The recoil ejection of Si(OH) from the surface of Si(100)-(2×1), with one OH and one H on each dimer, and every OH on the same side of the row (center-of-mass impulse on Si(OH) along the outward normal, with its Si atom 2.04 Å below the highest atom and 3 Si-Si bonds to the substrate, cell area 1.18 nm², T = 0 K) was studied in r2SCAN molecular dynamics (remark: not checked against measurements), where its outward E_kin of Si(OH) after escape (estimate for 8.674 eV recoil) equals 0.40 eV and its outward E_kin of Si(OH) after escape (estimate for 9.151 eV recoil) equals 0.90 eV.